Computed values

Calculations on orthorhombic OsTiS₂I₂ (space group Imm2, no. 44) with HSE yield a calculated band gap of 1.2 eV.
With r²SCAN, we obtain for hexagonal ReGdC₂ (space group P6₃/mmc, no. 194) a calculated band gap of 0.0 eV.